Computed values

FeZn (#123); PBEsol; net magnetization 1.15 μB/atom
Sr2Fe3O5 (Cmmm), spins alternating (100) planes; PBEsol; net magnetization 0.00 μB/atom
MnHgTe<sub>2</sub> (#166), FM configuration; PBEsol; net magnetization 0.77 μB/atom
TaRuCoGa (F-43m); LDA (VWN); net magnetization 0.18 μB/atom
CoAl<sub>2</sub>SeO<sub>8</sub> (#65), lattice parameters set to CoAl<sub>2</sub>TeO<sub>8</sub> values; PBEsol; net magnetization 0.08 μB/atom
MnZnCr<sub>3</sub>AlSe<sub>8</sub> (#160); PBEsol; net magnetization 1.00 μB/atom
RuMn<sub>2</sub>Al<sub>3</sub> (#123); r2SCAN; net magnetization 1.02 μB/atom
NiTaF6 (I4/mmm); r2SCAN; net magnetization 0.12 μB/atom
CrFe<sub>4</sub>Ni<sub>3</sub> (#5); r2SCAN (remark: doubtful); net magnetization 1.19 μB/atom
H<sub>2</sub>NiO<sub>2</sub> (#164); r²SCAN+rVV10; net magnetization 0.40 μB/atom
PtNi<sub>6</sub>Ge (#187), FM; LDA (VWN); net magnetization 0.11 μB/atom
Cu<sub>3</sub>Co<sub>5</sub>O<sub>8</sub> (#12); r2SCAN; net magnetization 0.12 μB/atom